{"formula": "gas-phase loss of pyridine from NbF5(py)", "case": "py: pyridine", "xc": "PBE0-D3(BJ)//ωB97X-D3(BJ)", "remark": "not checked against measurements", "bond strength (BDE, 0 K) [eV]": 1.25}
{"formula": "the gas-phase dissociation VCp(OH) → VCp + OH", "xc": "r²SCAN-D4//ωB97X-D3(BJ)", "remark": "not checked against measurements", "bond strength (BDE, 0 K) [eV]": 5.40}
{"formula": "gas-phase dissociation BMe3(thf) → BMe2(thf) + CH3", "case": "thf: tetrahydrofuran", "xc": "B2GP-PLYP-D3(BJ)//ωB97X-D3(BJ)", "remark": "not checked against measurements", "bond strength (BDE, 0 K) [eV]": 4.15}
{"formula": "gas-phase dissociation GeCl2(OEt) → GeCl2 + OEt", "xc": "CCSD(T)//ωB97X-D3(BJ)", "remark": "not checked against measurements; a structure keeps a stray imaginary mode", "bond strength (BDE, 0 K) [eV]": 1.77}
{"formula": "gas-phase dissociation YCl2(NEt2) → YCl2 + NEt2", "xc": "r²SCAN-D4//ωB97X-D3(BJ)", "remark": "not checked against measurements", "bond strength (BDE, 0 K) [eV]": 3.62}
{"formula": "gas-phase dissociation Ti(NMe2)3(O2CH) → Ti(NMe2)3 + O2CH", "xc": "PBE0-D3(BJ)//ωB97X-D3(BJ)", "remark": "not checked against measurements", "bond strength (BDE, 0 K) [eV]": 4.79}
{"formula": "gas-phase dissociation TaCl3(OEt) → TaCl2(OEt) + Cl", "xc": "CCSD(T)//ωB97X-D3(BJ)", "remark": "not checked against measurements", "bond strength (BDE, 0 K) [eV]": 4.13}
{"formula": "gas-phase dissociation AsH(NEtMe)2 → AsH(NEtMe) + NEtMe", "xc": "PBE0-D3(BJ)//ωB97X-D3(BJ)", "remark": "not checked against measurements", "bond strength (BDE, 0 K) [eV]": 2.15}
{"formula": "gas-phase dissociation MgCp(NHtBu) → Mg(NHtBu) + Cp", "xc": "r²SCAN-D4//ωB97X-D3(BJ)", "remark": "not checked against measurements", "bond strength (BDE, 0 K) [eV]": 3.43}
{"formula": "gas-phase dissociation Nb(iPr)F4 → Nb(iPr)F3 + F", "xc": "PBE0-D3(BJ)//ωB97X-D3(BJ)", "remark": "not checked against measurements", "bond strength (BDE, 0 K) [eV]": 5.26}
{"formula": "gas-phase dissociation WCl4(OiPr)2 → WCl3(OiPr)2 + Cl", "xc": "ωB97M-V//ωB97X-D3(BJ)", "remark": "not checked against measurements", "bond strength (BDE, 0 K) [eV]": 2.39}
{"formula": "gas-phase dissociation FeCpEt(CO)2 → FeCp(CO)2 + C2H5", "xc": "ωB97M-V//ωB97X-D3(BJ)", "remark": "not checked against measurements", "bond strength (BDE, 0 K) [eV]": 1.67}
{"formula": "gas-phase dissociation AsMe2(tBu) → AsMe2 + tBu", "xc": "PBE0-D3(BJ)//ωB97X-D3(BJ)", "remark": "not checked against measurements", "bond strength (BDE, 0 K) [eV]": 2.30}
{"formula": "gas-phase dissociation Co(CO)(NO)(PMe3) → Co(CO)(PMe3) + NO", "xc": "ωB97M-V//ωB97X-D3(BJ)", "remark": "not checked against measurements; spin-contaminated", "bond strength (BDE, 0 K) [eV]": 1.74}
{"formula": "gas-phase dissociation SbH2(NHtBu) → SbH(NHtBu) + H", "xc": "ωB97M-V//ωB97X-D3(BJ)", "remark": "not checked against measurements", "bond strength (BDE, 0 K) [eV]": 2.64}
{"formula": "GeH3(hmds)(g) → GeH3(g) + hmds(g)", "case": "hmds: bis(trimethylsilyl)amido", "xc": "B2GP-PLYP-D3(BJ)//ωB97X-D3(BJ)", "remark": "not checked against measurements", "bond strength (BDE, 0 K) [eV]": 3.93}
{"formula": "gas-phase dissociation GeCl3(hfac) → GeCl2(hfac) + Cl", "case": "hfac: hexafluoroacetylacetonato", "xc": "B2GP-PLYP-D3(BJ)//ωB97X-D3(BJ)", "remark": "not checked against measurements", "bond strength (BDE, 0 K) [eV]": 2.96}
{"formula": "the gas-phase dissociation SiPhCl2 → SiCl2 + Ph", "xc": "CCSD(T)//ωB97X-D3(BJ)", "remark": "not checked against measurements", "bond strength (BDE, 0 K) [eV]": 2.48}
{"formula": "gas-phase dissociation Sc(NH2)(OiPr)2 → Sc(OiPr)2 + NH2", "xc": "ωB97M-V//ωB97X-D3(BJ)", "remark": "not checked against measurements", "bond strength (BDE, 0 K) [eV]": 4.25}
{"formula": "pyridine-ligated MoCl5 losing atomic Cl in the gas phase to form MoCl4(py)", "case": "py: pyridine", "xc": "PBE0-D3(BJ)//ωB97X-D3(BJ)", "remark": "not checked against measurements", "bond strength (BDE, 0 K) [eV]": 1.85}
{"formula": "gas-phase dissociation Co(iPr-amd)2 → Co(iPr-amd) + iPr-amd", "case": "iPr-amd: N,N'-diisopropylacetamidinato", "xc": "ωB97M-V//ωB97X-D3(BJ)", "remark": "not checked against measurements", "bond strength (BDE, 0 K) [eV]": 4.26}
{"formula": "gas-phase dissociation Co(MeCp)(C4H6) → Co(C4H6) + MeCp", "case": "ligand: butadiene", "xc": "r²SCAN-D4//ωB97X-D3(BJ)", "remark": "not checked against measurements; the double hybrid and the other functionals disagree; a ground state's spin is unsure", "bond strength (BDE, 0 K) [eV]": 4.19}
{"formula": "gas-phase dissociation Zr(SiH3)(NMe2)3 → Zr(NMe2)3 + SiH3", "xc": "r²SCAN-D4//ωB97X-D3(BJ)", "remark": "not checked against measurements", "bond strength (BDE, 0 K) [eV]": 2.69}
{"formula": "gas-phase dissociation PdH(hfac) → PdH + hfac", "case": "hfac: hexafluoroacetylacetonato", "xc": "r²SCAN-D4//ωB97X-D3(BJ)", "remark": "not checked against measurements", "bond strength (BDE, 0 K) [eV]": 3.05}